crystal  space group  theory  mean imaginary part of the interband dielectric function from 800 to 2500 nm
Pd4CuSb  C2/m  DFT (r2SCAN)  38
Ca2MgRh3  P63/mmc  DFT (r2SCAN)  34
Th2Pd  I4/mcm  DFT (r2SCAN)  70
ScCo4Ge6  I-42m  DFT (r2SCAN)  16
Sc4BiSbTe2  P2/m  r2SCAN+rVV10  5.8
Pd8Ga2Te  C2/m  DFT (r2SCAN)  33
Zr6Co2Ag  Immm  DFT (r2SCAN)  50
Ba2Cu3AgAs4  P-4m2  DFT (r2SCAN)  18
Zr2AlSi  Pmmn  DFT (r2SCAN)  23
Pd9Al2Sn  P4/mmm  DFT (r2SCAN)  31
CoNiPt6  P4/mmm  DFT (r2SCAN)  64
La2MgIr4Sn3  P-4m2  DFT (r2SCAN)  27
LuCu2Si2  I4/mmm  DFT (r2SCAN)  24
HfIrPt  Cmcm  DFT (r2SCAN)  26
Y8GeAs3Te3  R-3m  r2SCAN+rVV10  10
Pd2Au8Sn  C2/m  DFT (r2SCAN)  33
Zr4BiSbAs2  P-6m2  DFT (r2SCAN)  33
La6GeP2Se3  C2/m  r2SCAN+rVV10  2.9
MgSc6S8  Fm-3m  DFT (r2SCAN)  2.4
LaCuI  P-3m1  r2SCAN+rVV10  14
HfZr2In  P4/mmm  DFT (r2SCAN)  29
Y6GeSi2S3  C2/m  DFT (r2SCAN)  14
Pd4Zn  Fdd2  DFT (r2SCAN)  50
PdAu3In  Cmcm  DFT (r2SCAN)  24